The initial uptake of tetrakis(tert-butoxo)hafnium with no inhibitor on clean Cu(111) compared with amorphous Al2O3 with an OH density of 7.2 nm⁻² (precursor gas at 10 Pa) was studied in transition-state theory on optB88-vdW//r2SCAN+rVV10 (no better than guessing on published processes) (remark: r2SCAN+rVV10 missed its lab check on sticking probabilities; first steps on ideal surfaces, not a film's selectivity; one patch of a glass that a learned potential made; the slab has a lower form; this approach missed its lab check on selectivity; uptake on Al2O3 is rough), where its log10 of the uptake rate ratio of Cu(111) to Al2O3 at 150 °C equals -0.5.